Computed values

PBEsol on r2SCAN geometries gives antimony diffusion via vacancies in Ru$_2$Al$_3$ (space group I4/mmm) (Sb substituting for Ru together with an Ru vacancy as the initial state, whose lowest-energy solute-vacancy complex places Sb on an Al site) (remark: not checked against measurements; the host rearranges differently round the pair and the lone vacancy) a solute-vacancy binding energy (positive if they attract) of 0.86 eV.
rev-vdW-DF2 predicts that the SiH$_3$CH$_3$ adsorbate on the silicon-terminated (111) face of C54-structured TiSi$_2$ already covered by 8.8 additional silicon atoms per square nanometer (surface cell area 1.36 nm²) (remark: this method missed its lab check on clean surfaces; it binds differently on the clean surface) has a change in adsorption energy from the clean surface (positive if weaker) of 0.13 eV.